Calculated properties

* BaSrCrNbO6 (space group F-43m, no. 216), ferromagnetically ordered: PBEsol+SOC total magnetic moment per atom 0.30 μ_B/atom
* Ag3CuRu2 (space group Amm2, no. 38), (001) biaxial strain, ε = +1.5%: DFT (PBEsol) total magnetic moment per atom 0.00 μ_B/atom
* Co2Pt5Ni3 (space group C2/m, no. 12), (001) biaxial strain, ε = +0.8%: DFT (PBEsol) total magnetic moment per atom 0.78 μ_B/atom
* CuZnSi2O6 (space group P3m1, no. 156): DFT (r2SCAN) total magnetic moment per atom 0.10 μ_B/atom
* MgMnIn4Se8 (space group R3m, no. 160): DFT (PBEsol) (remark: not the ground state) total magnetic moment per atom 0.35 μ_B/atom
* Ti5Co4Pt (space group P4/mmm, no. 123): DFT (PBEsol) (remark: doubtful) total magnetic moment per atom 0.22 μ_B/atom
* Pt10NiPd (space group C2/m, no. 12): hybrid DFT (HSE06) total magnetic moment per atom 0.00 μ_B/atom
* HfFe2In (space group P4/mmm, no. 123), lattice parameters set to TiFe2In values: LDA (VWN) total magnetic moment per atom 0.19 μ_B/atom